Q: What does r²SCAN+rVV10 give for BaGe3 [I4/mmm]?
A: The ρ is 6.10 g cm⁻³, the E_compound − E_competing phases is 115 meV/atom, the energy of cohesion is 3.97 eV per atom and the total DOS at the Fermi energy is 0.38 per eV per atom.

Task: estimate the r2SCAN result for B₃Co₁₀Ge [Fm3̄m].
Answer: ρ 8.36 g cm⁻³, E_compound − E_competing phases 61 meV/atom, energy of cohesion 5.06 eV per atom and total DOS at the Fermi energy 1.08 per eV per atom

Task: estimate the r2SCAN result for Co₂Nb₂NiSi₃Ti [P3m1].
Answer: ρ 6.30 g cm⁻³, E_compound − E_competing phases 64 meV/atom and energy of cohesion 5.76 eV per atom

Task: estimate the r2SCAN result for CaGe₃La [Cmcm].
Answer: ρ 5.40 g cm⁻³, E_compound − E_competing phases 46 meV/atom, energy of cohesion 4.25 eV per atom and total DOS at the Fermi energy 0.37 per eV per atom

Task: estimate the r2SCAN result for Ag₇F₃₂GdNbO₈V₇ [P1].
Answer: ρ 4.73 g cm⁻³, energy of cohesion 4.69 eV per atom and total DOS at the Fermi energy 0.24 per eV per atom

Q: What does r2SCAN give for Au₃CaCuSi₄Y₃ [Cmcm]?
A: The ρ is 7.28 g cm⁻³, the E_compound − E_competing phases is 78 meV/atom, the energy of cohesion is 4.70 eV per atom and the total DOS at the Fermi energy is 0.49 per eV per atom.

Task: estimate the r²SCAN+U result for NiO₃Sr [Pbca].
Answer: ρ 5.36 g cm⁻³ and E_compound − E_competing phases -48 meV/atom

Q: What does r2SCAN give for C₄Hf₃Nb [Cmmm]?
A: The ρ is 11.57 g cm⁻³, the E_compound − E_competing phases is 1 meV/atom, the energy of cohesion is 8.02 eV per atom and the total DOS at the Fermi energy is 0.19 per eV per atom.

Task: estimate the r²SCAN+rVV10 result for RbInTeSe [Ima2].
Answer: ρ 5.10 g cm⁻³, E_compound − E_competing phases 17 meV/atom and energy of cohesion 3.16 eV per atom

Task: estimate the r²SCAN+rVV10 result for As₂OSr₄ [I4/mmm].
Answer: ρ 4.52 g cm⁻³, E_compound − E_competing phases -44 meV/atom and energy of cohesion 4.27 eV per atom

Q: What does r2SCAN give for clathrate-I Ba₄Pt₃Si₂₀?
A: The ρ is 5.05 g cm⁻³, the E_compound − E_competing phases is 5 meV/atom, the energy of cohesion is 4.81 eV per atom and the total DOS at the Fermi energy is 0.44 per eV per atom.

Task: estimate the r2SCAN result for Al₇Mn₄ [I4/mmm].
Answer: ρ 4.28 g cm⁻³, E_compound − E_competing phases 43 meV/atom, energy of cohesion 3.70 eV per atom and total DOS at the Fermi energy 0.35 per eV per atom

Q: What does r2SCAN give for Ba3O(TeO3)2 [P-1]?
A: The ρ is 5.10 g cm⁻³, the E_compound − E_competing phases is 76 meV/atom and the energy of cohesion is 4.73 eV per atom.

Task: estimate the r2SCAN result for LaMoN3 [R-3c].
Answer: ρ 7.28 g cm⁻³, energy of cohesion 5.81 eV per atom and total DOS at the Fermi energy 0.232 per eV per atom

Q: What does r2SCAN give for Ni₆Pd₆Y₅ [Imm2]?
A: The ρ is 8.03 g cm⁻³, the energy of cohesion is 4.84 eV per atom and the total DOS at the Fermi energy is 0.78 per eV per atom.

Task: estimate the r2SCAN result for B₃NiSc [Cmcm].
Answer: ρ 4.94 g cm⁻³, E_compound − E_competing phases 65 meV/atom, energy of cohesion 6.03 eV per atom and total DOS at the Fermi energy 0.19 per eV per atom